B2 VFe by LDA => E$_f$ -0.21 eV/atom
Ga3Al5As4Bi4 [R3m] by PBEsol+D3(BJ) (remark: doubtful: it includes the strain energy of another functional's geometry) => E$_f$ 0.00 eV/atom
ZnS2 [Pa-3] by r²SCAN => E$_f$ -0.52 eV/atom
TaRh$_3$Zn$_2$ [#123] by r²SCAN => E$_f$ -0.56 eV/atom
Pb$_7$SnS$_8$ [#225] by r²SCAN => E$_f$ -0.65 eV/atom
HfZrSe3Te [P3m1] by r²SCAN+rVV10 => E$_f$ -1.41 eV/atom
Ti$_2$WAl$_3$ [#65] by OFR2 => E$_f$ -0.31 eV/atom
NaScCdCl$_6$ [#143] by r²SCAN => E$_f$ -1.86 eV/atom
RbIBr$_2$ (rubidium dibromoiodide) [#166] by MS1 => E$_f$ -1.09 eV/atom
Ti$_4$ZnSiC$_2$ [#187] by r²SCAN => E$_f$ -0.78 eV/atom
BeB$_2$C$_2$ [#58] by r²SCAN => E$_f$ -0.05 eV/atom
Y4Ag3AuTe2 [Imm2] by HSE06 => E$_f$ -0.77 eV/atom
Na$_2$AgF$_3$ [#71] by r²SCAN+D4 (remark: doubtful: it includes the strain energy of another functional's geometry) => E$_f$ -2.37 eV/atom
TiCuRhGa [#216] by SOGGA => E$_f$ -0.54 eV/atom
Au$_2$AgIn$_2$Sn [#115] by PBEsol => E$_f$ -0.15 eV/atom
WCoGe [#186] by SOGGA11 => E$_f$ -0.02 eV/atom